DFT results

Q: What does r²SCAN + transition-state theory with a kT/h prefactor give for an N vacancy near the interface of Al2O3 on GaN(0001) (1.5 Å into the GaN from interface 1, the Ga face, (0001), of GaN against Al2O3, total charge +2, reaction: H in the N vacancy → the vacancy + H on a nearby anion) (remark: one path at one site in one model; not checked against measurements)?
A: The log10 of the zero-point-corrected forward rate per second (at 125 °C) is -2.0, the log10 of the zero-point-corrected forward rate per second (at 400 °C) is 4.3, the log10 of the zero-point-corrected reverse rate per second (at 125 °C) is 1.9 and the log10 of the zero-point-corrected reverse rate per second (at 400 °C) is 6.6.

Task: estimate the HSE06 + transition-state theory with a kT/h prefactor result for an O vacancy near the interface of amorphous HfO2 on amorphous SiO2 (1.5 Å into the amorphous SiO2 from interface 1, total charge +1, reaction: H in the O vacancy → the vacancy + H on a nearby anion) (remark: one path at one site in one model; may include a change elsewhere in the stack; not checked against measurements).
Answer: log10 of the zero-point-corrected forward rate per second (at 125 °C) -17.8, log10 of the zero-point-corrected forward rate per second (at 400 °C) -5.0, log10 of the zero-point-corrected reverse rate per second (at 125 °C) 8.8 and log10 of the zero-point-corrected reverse rate per second (at 400 °C) 10.7

Q: What does HSE06 + transition-state theory with a kT/h prefactor give for a threefold-coordinated Si atom (O_3≡Si•) near the interface of SiO2 on polar 4H-SiC faces (4.6 Å into the amorphous SiO2 from interface 1, the Si face, (0001), of 4H-SiC against SiO2, total charge 0, reaction: Si-Cl + H2O → Si-OH + HCl) (remark: one path at one site in one model; the bonds that change differ from those named; an end point may not be fully relaxed; not checked against measurements)?
A: The log10 of the zero-point-corrected forward rate per second (at 125 °C) is -3.9 and the log10 of the zero-point-corrected forward rate per second (at 400 °C) is 3.2.

Task: estimate the r²SCAN + transition-state theory with a kT/h prefactor result for a Si dangling bond (backed by three Si) near the interface of SiO2 on Si0.75Ge0.25(001) strained to Si (0.8 Å into the Si0.75Ge0.25 from interface 2, total charge 0, reaction: Si• + H2 → Si-H + H) (remark: one path at one site in one model; the released atom ends up bonded, not free; an end point may not be fully relaxed; the same calculation in HSE06 missed its lab check).
Answer: log10 of the zero-point-corrected forward rate per second (at 125 °C) 0.7 and log10 of the zero-point-corrected forward rate per second (at 400 °C) 5.9

Task: estimate the HSE06 + transition-state theory with a kT/h prefactor result for a regular Si-O bond near the interface of amorphous SiO2 on amorphous InGaZnO4 (0.4 Å into the amorphous InGaZnO4 from interface 1, total charge 0, reaction: Si-O + H2 → Si-H + H-O) (remark: one path at one site in one model; not checked against measurements).
Answer: log10 of the zero-point-corrected forward rate per second (at 125 °C) -8.5, log10 of the zero-point-corrected forward rate per second (at 400 °C) 0.4, log10 of the zero-point-corrected reverse rate per second (at 125 °C) -8.6 and log10 of the zero-point-corrected reverse rate per second (at 400 °C) 0.4

Q: What does r²SCAN + transition-state theory with a kT/h prefactor give for near-interfacial V_O in an amorphous Al2O3/InGa3Zn2O8 bilayer, both layers amorphous (5.1 Å into the amorphous Al2O3 from interface 2, total charge +1, reaction: H in the O vacancy → the vacancy + H on a nearby anion) (remark: one path at one site in one model; not checked against measurements)?
A: The log10 of the zero-point-corrected forward rate per second (at 125 °C) is -10.7 and the log10 of the zero-point-corrected forward rate per second (at 400 °C) is -0.8.

Task: estimate the RPBE + transition-state theory with a kT/h prefactor result for a Si dangling bond (backed by one Ge, one O and one Si) near the interface of HfO2/SiO2 on Si0.75Ge0.25(001) strained to Si (0.6 Å into the Si0.75Ge0.25 from interface 1, the upper (001) face of Si0.75Ge0.25 against SiO2, total charge 0, reaction: Si-H + H2O → Si-OH + H2) (remark: one path at one site in one model; not checked against measurements).
Answer: log10 of the zero-point-corrected forward rate per second (at 125 °C) -27.9 and log10 of the zero-point-corrected forward rate per second (at 400 °C) -11.0

Task: estimate the r²SCAN+rVV10 + transition-state theory with a kT/h prefactor result for an N dangling bond (backed by two Si) near the interface of Si4O5N2 on Si(001) (4.6 Å into the amorphous Si4O5N2 from interface 2, total charge 0, reaction: N-H + H′2 → N-H′ + HH′) (remark: one path at one site in one model; the reactants have a lower arrangement; not checked against measurements).
Answer: log10 of the zero-point-corrected forward rate per second (at 125 °C) -24.9 and log10 of the zero-point-corrected forward rate per second (at 400 °C) -9.2

Q: What does HISS + transition-state theory with a kT/h prefactor give for a Si dangling bond (backed by two Si and one O) near the interface of SiO2 on Si(001) under 1.5% biaxial tension (0.7 Å into the Si from interface 2, total charge 0, reaction: Si• + H2 → Si-H + H) (remark: one path at one site in one model; the released atom ends up bonded, not free; the same calculation in HSE06 missed its lab check)?
A: The log10 of the zero-point-corrected forward rate per second (at 125 °C) is 6.1 and the log10 of the zero-point-corrected forward rate per second (at 400 °C) is 9.1.

Task: estimate the HISS + transition-state theory with a kT/h prefactor result for three-coordinated Si defect (2 × Si, 1 × O neighbors) near the interface of Si(001) with a SiO2/HfO2 stack, SiO2 next to the Si (0.6 Å into the Si from interface 1, the upper (001) face of Si against SiO2, total charge 0, reaction: Si-F + H2O → Si-OH + HF) (remark: one path at one site in one model; not checked against measurements).
Answer: log10 of the zero-point-corrected forward rate per second (at 125 °C) -3.3, log10 of the zero-point-corrected forward rate per second (at 400 °C) 3.5, log10 of the zero-point-corrected reverse rate per second (at 125 °C) -24.7 and log10 of the zero-point-corrected reverse rate per second (at 400 °C) -9.1

Q: What does r²SCAN + transition-state theory with a kT/h prefactor give for a Si dangling bond back-bonded to three Si atoms near the Si2N2O/Si(001) interface (1.0 Å into the Si from interface 2, total charge 0, reaction: Si-H → bare Si + H in a nearby bond) (remark: one path at one site in one model; the same calculation in HSE06 missed its lab check)?
A: The log10 of the zero-point-corrected forward rate per second (at 125 °C) is -16.0, the log10 of the zero-point-corrected forward rate per second (at 400 °C) is -3.9, the log10 of the zero-point-corrected reverse rate per second (at 125 °C) is 6.9 and the log10 of the zero-point-corrected reverse rate per second (at 400 °C) is 9.6.

Task: estimate the r²SCAN + transition-state theory with a kT/h prefactor result for AsGaIn≡As• near Al2O3 on As-terminated In0.5Ga0.5As(001) (1.4 Å into the In0.5Ga0.5As from interface 2, the lower As-terminated (001) face of In0.5Ga0.5As against Al2O3, total charge 0, reaction: among the atoms of As• + HCl, a step that breaks As-H and forms As-H) (remark: one path at one site in one model; a more direct path may be much lower; not checked against measurements).
Answer: log10 of the zero-point-corrected forward rate per second (at 125 °C) -5.6, log10 of the zero-point-corrected forward rate per second (at 400 °C) 2.2, log10 of the zero-point-corrected reverse rate per second (at 125 °C) -7.2 and log10 of the zero-point-corrected reverse rate per second (at 400 °C) 1.2

Task: estimate the HSE06 + transition-state theory with a kT/h prefactor result for a regular Ga-O bond near the interface of amorphous HfO2 on amorphous InGa3Zn2O8 (2.2 Å into the amorphous InGa3Zn2O8 from interface 1, total charge 0, reaction: Ga-O + H2 → Ga-H + H-O) (remark: one path at one site in one model; the bonds that change differ from those named; not checked against measurements).
Answer: log10 of the zero-point-corrected forward rate per second (at 125 °C) -3.3, log10 of the zero-point-corrected forward rate per second (at 400 °C) 3.5, log10 of the zero-point-corrected reverse rate per second (at 125 °C) -4.1 and log10 of the zero-point-corrected reverse rate per second (at 400 °C) 3.1

Task: estimate the r²SCAN+rVV10 + transition-state theory with a kT/h prefactor result for near-interfacial V_O in an amorphous HfO2/Al2O3 bilayer, both layers amorphous (0.1 Å into the amorphous Al2O3 from interface 1, total charge 0, reaction: the O vacancy + H2 → 2 H on its cations) (remark: one path at one site in one model; more than one step, with one saddle converged; a lower spin state wasn't relaxed; not checked against measurements).
Answer: log10 of the zero-point-corrected forward rate per second (at 125 °C) 1.2, log10 of the zero-point-corrected forward rate per second (at 400 °C) 6.2, log10 of the zero-point-corrected reverse rate per second (at 125 °C) -13.3 and log10 of the zero-point-corrected reverse rate per second (at 400 °C) -2.4

Q: What does r²SCAN+rVV10 + transition-state theory with a kT/h prefactor give for a dangling bond on an As atom bonded to three Ga, near the HfO2–GaAs(110) interface (1.2 Å into the GaAs from interface 2, the lower (110) face of GaAs against HfO2, total charge 0, reaction: As• + H2 → As-H + H) (remark: one path at one site in one model; the released atom ends up bonded, not free; not checked against measurements)?
A: The log10 of the zero-point-corrected forward rate per second (at 125 °C) is 4.7, the log10 of the zero-point-corrected forward rate per second (at 400 °C) is 8.3, the log10 of the zero-point-corrected reverse rate per second (at 125 °C) is 4.7 and the log10 of the zero-point-corrected reverse rate per second (at 400 °C) is 8.3.

Task: estimate the r²SCAN+rVV10 + transition-state theory with a kT/h prefactor result for an N dangling bond (backed by two Si and one Al) near the interface of Si3N4 on the polar faces of Al0.25Ga0.75N (1.2 Å into the amorphous Si3N4 from interface 1, the metal face, (0001), of Al0.25Ga0.75N against Si3N4, total charge 0, reaction: N-H + H′2 → N-H′ + HH′) (remark: one path at one site in one model; an end point may not be fully relaxed; more than one step, with one saddle converged; not checked against measurements).
Answer: log10 of the zero-point-corrected forward rate per second (at 125 °C) -0.7 and log10 of the zero-point-corrected forward rate per second (at 400 °C) 5.1

Q: What does HSE06 + transition-state theory with a kT/h prefactor give for normal Al-O bond near the interface of a-ZrO2 on a-Al2O3 (1.0 Å into the amorphous Al2O3 from interface 1, total charge 0, reaction: Al-O + H2 → Al-H + H-O) (remark: one path at one site in one model; not checked against measurements)?
A: The log10 of the zero-point-corrected forward rate per second (at 125 °C) is 9.9, the log10 of the zero-point-corrected forward rate per second (at 400 °C) is 11.4, the log10 of the zero-point-corrected reverse rate per second (at 125 °C) is 8.8 and the log10 of the zero-point-corrected reverse rate per second (at 400 °C) is 10.7.

Task: estimate the r²SCAN+rVV10 + transition-state theory with a kT/h prefactor result for a Si dangling bond (backed by three Si) near the interface of HfO2 on Si(001) (0.6 Å into the Si from interface 1, the upper (001) face of Si against HfO2, total charge 0, reaction: Si• + H2O → Si-OH + H) (remark: one path at one site in one model; the released atom ends up bonded, not free; an end point may not be fully relaxed; more than one step, with one saddle converged; not checked against measurements).
Answer: log10 of the zero-point-corrected forward rate per second (at 125 °C) -2.9, log10 of the zero-point-corrected forward rate per second (at 400 °C) 3.8, log10 of the zero-point-corrected reverse rate per second (at 125 °C) -1.1 and log10 of the zero-point-corrected reverse rate per second (at 400 °C) 4.9

Q: What does r²SCAN + transition-state theory with a kT/h prefactor give for normal Zn-O bond near the interface of a-HfO2 on a-InGaZn4O7 (1.9 Å into the amorphous InGaZn4O7 from interface 2, total charge 0, reaction: Zn-O + H2 → Zn-H + H-O) (remark: one path at one site in one model; may include a change elsewhere in the stack; not checked against measurements)?
A: The log10 of the zero-point-corrected forward rate per second (at 125 °C) is 3.8 and the log10 of the zero-point-corrected forward rate per second (at 400 °C) is 7.7.